With r2SCAN, we obtain for an O atom (bonded to 1 In, 1 Ga and 1 Zn; 2.84 Å from the defect) at interstitial H (charge -1; as H on metal; nearest metals In at 1.7 Å, Zn at 2.7 Å, Zn at 2.9 Å, Ga at 3.3 Å and Ga at 3.8 Å) in amorphous In-Ga-Zn oxide (In:Ga:Zn = 2:3:1) (remark: such values missed their lab check; a learned potential made the glass; usually not the lowest form at this charge; includes a lasting rearrangement of the glass) an oxygen-17 quadrupolar coupling C_Q of 4.47 MHz and a quadrupolar asymmetry of 0.35.
With r2SCAN, we obtain for an O atom (bonded to 2 In and 1 Ga; to 3 In and 1 Ga without the defect; 2.74 Å from the defect) at an O vacancy holding one H (charge -1; as H on metal; the missing O was bonded to 3 In and 1 Zn; nearest metals In at 1.8 Å, In at 2.1 Å, Zn at 2.2 Å, In at 2.3 Å and Ga at 3.2 Å) in amorphous In-Ga-Zn-O (In:Ga:Zn = 2:1:1) (remark: such values missed their lab check; a learned potential made the glass; it may ionize in a larger cell; metals trap two of the electrons, and in HSE06 such forms are almost never as stable as charge +1) an oxygen-17 quadrupolar coupling C_Q of 4.77 MHz and a quadrupolar asymmetry of 0.64.
Calculations on an O atom (bonded to 3 Ga; 1.81 Å from the defect) at interstitial H (charge +1; as a hydroxyl; nearest metals Ga at 2.4 Å, Ga at 2.5 Å, Ga at 2.8 Å, Ga at 3.0 Å and Ga at 3.1 Å) in amorphous Ga2O3 with LAK on r²SCAN geometries (remark: such values missed their lab check; a learned potential made the glass; includes a lasting rearrangement of the glass) yield an oxygen-17 quadrupolar coupling C_Q of -4.27 MHz.
With LAK on r²SCAN geometries, we obtain for an O atom (bonded to 3 Ga; 2.60 Å from the defect) at interstitial H (charge -1; as H on metal; nearest metals Zn at 1.6 Å, Zn at 1.7 Å, Ga at 3.2 Å, Ga at 3.2 Å and Ga at 3.5 Å) in amorphous Ga-Zn-O with Ga:Zn = 1:1 (remark: such values missed their lab check; a learned potential made the glass; usually not the lowest form at this charge; includes a lasting rearrangement of the glass) an oxygen-17 quadrupolar coupling C_Q of 5.95 MHz.
With r2SCAN, we obtain for an O atom (bonded to 3 Ga at 1.86 to 2.00 Å) in amorphous In-Ga-O with In:Ga = 1:2 (defect-free, quenched sample 5) (remark: such values missed their lab check; a learned potential made the glass) an oxygen-17 quadrupolar coupling C_Q of 4.13 MHz and a quadrupolar asymmetry of 0.64.
With r2SCAN, we obtain for an O atom (bonded to 2 In and 1 Ga; to 3 In and 1 Ga without the defect; 2.47 Å from the defect) at an O vacancy with one H 4.1 Å away (charge -1; as H on metal; the missing O was bonded to 1 In and 2 Ga; the metals nearest to the vacant site are In at 1.6 Å, In at 1.6 Å, In at 2.9 Å, In at 3.2 Å and Ga at 3.5 Å) in amorphous In-Ga-O with In:Ga = 2:1 (remark: such values missed their lab check; a learned potential made the glass; metals trap two of the electrons, and in HSE06 such forms are almost never as stable as charge +1) an oxygen-17 quadrupolar coupling C_Q of 4.87 MHz and a quadrupolar asymmetry of 0.53.
With r2SCAN, we obtain for an O atom (bonded to 1 In, 1 Ga and 2 Zn at 1.87 to 2.28 Å) in amorphous In-Ga-Zn-O (In:Ga:Zn = 1:1:4) (defect-free, quenched sample 6) (remark: such values missed their lab check; a learned potential made the glass) an oxygen-17 quadrupolar coupling C_Q of 1.54 MHz and a quadrupolar asymmetry of 0.62.
With HSE06 on r²SCAN geometries, we obtain for an O atom (bonded to 3 Ga; 2.81 Å from the defect) at an O vacancy with one H 2.8 Å away (charge -1; as H on metal; the missing O was bonded to 3 Ga; the metals nearest to the vacant site are Ga at 1.5 Å, Ga at 1.7 Å, Ga at 2.2 Å, Ga at 3.2 Å and Ga at 3.3 Å) in amorphous In-Ga-O with In:Ga = 1:5 (remark: such values missed their lab check; a learned potential made the glass; metals trap two of the electrons, and in HSE06 such forms are almost never as stable as charge +1) an oxygen-17 quadrupolar coupling C_Q of -3.28 MHz.
Calculations on an O atom (bonded to 1 Ga and 3 Zn; 3.89 Å from the defect) at an O vacancy (charge 0; the missing O was bonded to 1 Ga and 3 Zn; nearest metals Ga at 1.4 Å, Zn at 2.0 Å, Zn at 2.4 Å, Zn at 2.5 Å and Ga at 3.4 Å) in amorphous Ga-Zn-O with Ga:Zn = 1:2 with LAK on r²SCAN geometries (remark: such values missed their lab check; a learned potential made the glass; includes a lasting rearrangement of the glass) yield an oxygen-17 quadrupolar coupling C_Q of -2.06 MHz.
With r2SCAN, we obtain for an O atom (bonded to 3 In and 1 Ga; 2.95 Å from the defect) at an O vacancy (charge +2; the missing O was bonded to 3 In and 1 Ga; nearest metals Ga at 2.2 Å, In at 2.3 Å, In at 2.8 Å and Ga at 3.9 Å) in amorphous In-Ga-Zn oxide (In:Ga:Zn = 10:1:1) (remark: such values missed their lab check; a learned potential made the glass; includes a lasting rearrangement of the glass) an oxygen-17 quadrupolar coupling C_Q of -2.04 MHz and a quadrupolar asymmetry of 0.59.
Calculations on an O atom (bonded to 3 In and 1 Ga; 2.68 Å from the defect) at an O vacancy holding one H (charge +1; as H on metal; the missing O was bonded to 3 In and 1 Ga; nearest metals Ga at 2.0 Å, In at 2.1 Å, In at 2.2 Å, In at 2.4 Å and In at 3.6 Å) in amorphous In-Ga-O with In:Ga = 3:1 with r2SCAN (remark: such values missed their lab check; a learned potential made the glass) yield an oxygen-17 quadrupolar coupling C_Q of -2.02 MHz and a quadrupolar asymmetry of 0.69.
With r2SCAN, we obtain for an O atom (bonded to 3 In at 2.04 to 2.23 Å) in amorphous In-Ga-Zn-O (In:Ga:Zn = 4:1:1) (defect-free, quenched sample 6) (remark: such values missed their lab check; a learned potential made the glass) an oxygen-17 quadrupolar coupling C_Q of 5.24 MHz and a quadrupolar asymmetry of 0.62.
Calculations on an O atom (neighbours Zn at 1.90 Å (which has 4 O), Zn at 2.01 Å (5 O), In at 2.06 Å (5 O); 3.16 Å from the defect) at an O vacancy holding one H (charge -1; as H on metal; the missing O was bonded to 3 In and 1 Zn; nearest metals Zn at 1.7 Å, In at 1.9 Å, In at 2.7 Å, Zn at 3.1 Å and In at 3.2 Å) in amorphous In-Ga-Zn-O (In:Ga:Zn = 5:1:6) with HSE06 on r²SCAN geometries (remark: such values missed their lab check; a learned potential made the glass; metals trap two of the electrons, and in HSE06 such forms are almost never as stable as charge +1) yield an oxygen-17 quadrupolar coupling C_Q of -3.07 MHz and a quadrupolar asymmetry of 0.72.
Calculations on an O atom (bonded to 2 Ga and 1 Zn; 2.63 Å from the defect) at an O vacancy with one H 4.6 Å away (charge +1; as H on metal; the missing O was bonded to 1 In and 3 Zn; the metals nearest to the vacant site are Zn at 1.9 Å, Zn at 2.3 Å, In at 2.6 Å, Zn at 2.9 Å and Ga at 3.2 Å) in melt-quenched amorphous InGaZnO4 (quench rate 270 K/ps) with r2SCAN (remark: such values missed their lab check; a learned potential made the glass; includes a lasting rearrangement of the glass) yield an oxygen-17 quadrupolar coupling C_Q of 5.95 MHz and a quadrupolar asymmetry of 0.45.
With HSE06 on r²SCAN geometries, we obtain for an O atom (bonded to 3 In and 1 Zn at 2.04 to 2.23 Å) in amorphous In-Zn-O with In:Zn = 2:1 (defect-free, quenched sample 7) (remark: such values missed their lab check; a learned potential made the glass) an oxygen-17 quadrupolar coupling C_Q of 2.46 MHz.
With HSE06 on r²SCAN geometries, we obtain for an O atom (neighbours In at 2.07 Å (which has 6 O), In at 2.16 Å (6 O), In at 2.18 Å (6 O); 2.43 Å from the defect) at an O vacancy holding one H (charge -1; as H on metal; the missing O was bonded to 2 In and 1 Ga; nearest metals Ga at 1.7 Å, In at 1.8 Å, In at 2.2 Å, Ga at 3.1 Å and Ga at 3.4 Å) in amorphous In-Ga-Zn oxide (In:Ga:Zn = 3:2:1) (remark: such values missed their lab check; a learned potential made the glass; it may ionize in a larger cell; metals trap two of the electrons, and in HSE06 such forms are almost never as stable as charge +1) an oxygen-17 quadrupolar coupling C_Q of 5.12 MHz and a quadrupolar asymmetry of 0.09.